Computed values

orthorhombic ordered Al1.5Ga1.5N2Sb [Amm2, no. 38] / PBE+D3(BJ) (remark: doubtful) / density of states within about 0.4 eV of the Fermi energy: 0.262 states/eV per atom